Simulation summary

Formula, Theory, Remark, Result
Mo grown pseudomorphically on monolayer MoS2, r2SCAN+rVV10, this method missed its lab check on wetting, "ΔEf (ML 1) per atom vs. unstrained bulk metal, negative for wetting 2.57 eV; layer-resolved formation energy per atom, ML 2, relative to unstrained bulk metal 0.02 eV; layer-resolved formation energy per atom, ML 3, relative to unstrained bulk metal 0.64 eV; surface energy change Δγ at 1 ML, with the film metal referenced to its bulk 4.73 J/m2; energy released per atom on forming the first monolayer from free gas-phase atoms (positive if exothermic) 3.41 eV"
Rh grown pseudomorphically on Pt(100), RPBE, the same calculation in r2SCAN+rVV10 missed its lab check on wetting, "ΔEf (ML 1) per atom vs. unstrained bulk metal, negative for wetting 0.30 eV; surface energy change Δγ at 1 ML, with the film metal referenced to its bulk 0.60 J/m2; energy released per atom on forming the first monolayer from free gas-phase atoms (positive if exothermic) 4.69 eV; energy per film atom to move the first monolayer from on top of the substrate to just below its top layer -0.40 eV"
Ni grown pseudomorphically on Al(110), RPBE, the same calculation in r2SCAN+rVV10 missed its lab check on wetting; includes a change of the substrate itself; a form with a torn or sheared substrate is lower, "ΔEf (ML 1) per atom vs. unstrained bulk metal, negative for wetting -0.58 eV; layer-resolved formation energy per atom, ML 2, relative to unstrained bulk metal 0.62 eV; surface energy change Δγ at 1 ML, with the film metal referenced to its bulk -0.80 J/m2; energy released per atom on forming the first monolayer from free gas-phase atoms (positive if exothermic) 4.72 eV; energy per film atom to move the first monolayer from on top of the substrate to just below its top layer -0.05 eV"
Pd grown pseudomorphically on Ag(110), RPBE, the same calculation in r2SCAN+rVV10 missed its lab check on wetting; this method wrongly makes the bulk metal magnetic, "ΔEf (ML 1) per atom vs. unstrained bulk metal, negative for wetting 0.25 eV; layer-resolved formation energy per atom, ML 2, relative to unstrained bulk metal 0.18 eV; layer-resolved formation energy per atom, ML 3, relative to unstrained bulk metal 0.08 eV; surface energy change Δγ at 1 ML, with the film metal referenced to its bulk 0.31 J/m2"
Nb grown pseudomorphically on Ag(110), rev-vdW-DF2, the same calculation in r2SCAN+rVV10 missed its lab check on wetting, "ΔEf (ML 1) per atom vs. unstrained bulk metal, negative for wetting 2.03 eV; layer-resolved formation energy per atom, ML 2, relative to unstrained bulk metal -0.20 eV; layer-resolved formation energy per atom, ML 3, relative to unstrained bulk metal -0.01 eV; surface energy change Δγ at 1 ML, with the film metal referenced to its bulk 2.73 J/m2; energy per film atom to move the first monolayer from on top of the substrate to just below its top layer -0.84 eV"
pseudomorphic Zn on Os(0001), GGA-PBEsol, the same calculation in r2SCAN+rVV10 missed its lab check on wetting, "ΔEf (ML 1) per atom vs. unstrained bulk metal, negative for wetting -0.81 eV; layer-resolved formation energy per atom, ML 2, relative to unstrained bulk metal -0.13 eV; layer-resolved formation energy per atom, ML 3, relative to unstrained bulk metal -0.05 eV; surface energy change Δγ at 1 ML, with the film metal referenced to its bulk -2.02 J/m2; energy released per atom on forming the first monolayer from free gas-phase atoms (positive if exothermic) 2.39 eV; energy per film atom to move the first monolayer from on top of the substrate to just below its top layer 1.29 eV"
Ni grown pseudomorphically on Ir(100), rev-vdW-DF2, the same calculation in r2SCAN+rVV10 missed its lab check on wetting, "ΔEf (ML 1) per atom vs. unstrained bulk metal, negative for wetting -0.33 eV; layer-resolved formation energy per atom, ML 2, relative to unstrained bulk metal 0.20 eV; layer-resolved formation energy per atom, ML 3, relative to unstrained bulk metal 0.06 eV; surface energy change Δγ at 1 ML, with the film metal referenced to its bulk -0.72 J/m2; energy per film atom to move the first monolayer from on top of the substrate to just below its top layer 0.50 eV"
Rh grown pseudomorphically on Pd(111), GGA-PBEsol, the same calculation in r2SCAN+rVV10 missed its lab check on wetting, "ΔEf (ML 1) per atom vs. unstrained bulk metal, negative for wetting 0.48 eV; layer-resolved formation energy per atom, ML 2, relative to unstrained bulk metal -0.01 eV; layer-resolved formation energy per atom, ML 3, relative to unstrained bulk metal -0.03 eV; surface energy change Δγ at 1 ML, with the film metal referenced to its bulk 1.19 J/m2; energy released per atom on forming the first monolayer from free gas-phase atoms (positive if exothermic) 6.19 eV; energy per film atom to move the first monolayer from on top of the substrate to just below its top layer -0.31 eV"
pseudomorphic Mg on Hf(0001), GGA-PBEsol, the same calculation in r2SCAN+rVV10 missed its lab check on wetting, "ΔEf (ML 1) per atom vs. unstrained bulk metal, negative for wetting -0.45 eV; layer-resolved formation energy per atom, ML 2, relative to unstrained bulk metal -0.10 eV; layer-resolved formation energy per atom, ML 3, relative to unstrained bulk metal -0.05 eV; surface energy change Δγ at 1 ML, with the film metal referenced to its bulk -0.83 J/m2; energy released per atom on forming the first monolayer from free gas-phase atoms (positive if exothermic) 2.16 eV; energy per film atom to move the first monolayer from on top of the substrate to just below its top layer 0.93 eV"
pseudomorphic Zn on Zr(0001), r2SCAN+rVV10, this method missed its lab check on wetting; the slab's magnetism may be an artefact, "ΔEf (ML 1) per atom vs. unstrained bulk metal, negative for wetting -0.19 eV; layer-resolved formation energy per atom, ML 2, relative to unstrained bulk metal 0.07 eV; layer-resolved formation energy per atom, ML 3, relative to unstrained bulk metal 0.07 eV; surface energy change Δγ at 1 ML, with the film metal referenced to its bulk -0.34 J/m2; energy released per atom on forming the first monolayer from free gas-phase atoms (positive if exothermic) 1.88 eV; energy per film atom to move the first monolayer from on top of the substrate to just below its top layer 0.19 eV"
Au grown pseudomorphically on Ti(0001), RPBE, the same calculation in r2SCAN+rVV10 missed its lab check on wetting; the slab's magnetism may be an artefact, "ΔEf (ML 1) per atom vs. unstrained bulk metal, negative for wetting -0.94 eV; layer-resolved formation energy per atom, ML 2, relative to unstrained bulk metal -0.09 eV; layer-resolved formation energy per atom, ML 3, relative to unstrained bulk metal 0.07 eV; surface energy change Δγ at 1 ML, with the film metal referenced to its bulk -1.98 J/m2; energy released per atom on forming the first monolayer from free gas-phase atoms (positive if exothermic) 3.40 eV; energy per film atom to move the first monolayer from on top of the substrate to just below its top layer 0.73 eV"
epitaxial Os film lattice-matched in plane to the bare MgO(100) substrate, GGA-PBEsol, the same calculation in r2SCAN+rVV10 missed its lab check on wetting, "ΔEf (ML 1) per atom vs. unstrained bulk metal, negative for wetting 4.47 eV; layer-resolved formation energy per atom, ML 2, relative to unstrained bulk metal -1.04 eV; layer-resolved formation energy per atom, ML 3, relative to unstrained bulk metal 1.23 eV; surface energy change Δγ at 1 ML, with the film metal referenced to its bulk 8.14 J/m2; energy released per atom on forming the first monolayer from free gas-phase atoms (positive if exothermic) 4.99 eV"
pseudomorphic Ir on Co(0001), rev-vdW-DF2, the same calculation in r2SCAN+rVV10 missed its lab check on wetting, "ΔEf (ML 1) per atom vs. unstrained bulk metal, negative for wetting 0.43 eV; layer-resolved formation energy per atom, ML 2, relative to unstrained bulk metal 0.97 eV; layer-resolved formation energy per atom, ML 3, relative to unstrained bulk metal 0.83 eV; surface energy change Δγ at 1 ML, with the film metal referenced to its bulk 1.30 J/m2; energy released per atom on forming the first monolayer from free gas-phase atoms (positive if exothermic) 7.28 eV; energy per film atom to move the first monolayer from on top of the substrate to just below its top layer 0.35 eV"
Re grown pseudomorphically on Rh(111), RPBE, the same calculation in r2SCAN+rVV10 missed its lab check on wetting, "ΔEf (ML 1) per atom vs. unstrained bulk metal, negative for wetting 0.26 eV; layer-resolved formation energy per atom, ML 2, relative to unstrained bulk metal -0.11 eV; layer-resolved formation energy per atom, ML 3, relative to unstrained bulk metal -0.03 eV; surface energy change Δγ at 1 ML, with the film metal referenced to its bulk 0.64 J/m2; energy released per atom on forming the first monolayer from free gas-phase atoms (positive if exothermic) 6.79 eV; energy per film atom to move the first monolayer from on top of the substrate to just below its top layer -0.74 eV"
Re grown pseudomorphically on monolayer WS2, r2SCAN+rVV10, this method missed its lab check on wetting, "ΔEf (ML 1) per atom vs. unstrained bulk metal, negative for wetting 4.02 eV; layer-resolved formation energy per atom, ML 2, relative to unstrained bulk metal -0.45 eV; layer-resolved formation energy per atom, ML 3, relative to unstrained bulk metal 1.01 eV; surface energy change Δγ at 1 ML, with the film metal referenced to its bulk 7.41 J/m2; energy released per atom on forming the first monolayer from free gas-phase atoms (positive if exothermic) 3.94 eV"
pseudomorphic Cu film on fcc Co(111), rev-vdW-DF2, the same calculation in r2SCAN+rVV10 missed its lab check on wetting, "ΔEf (ML 1) per atom vs. unstrained bulk metal, negative for wetting -0.13 eV; layer-resolved formation energy per atom, ML 2, relative to unstrained bulk metal -0.01 eV; layer-resolved formation energy per atom, ML 3, relative to unstrained bulk metal 0.01 eV; surface energy change Δγ at 1 ML, with the film metal referenced to its bulk -0.39 J/m2; energy released per atom on forming the first monolayer from free gas-phase atoms (positive if exothermic) 3.73 eV; energy per film atom to move the first monolayer from on top of the substrate to just below its top layer 0.45 eV"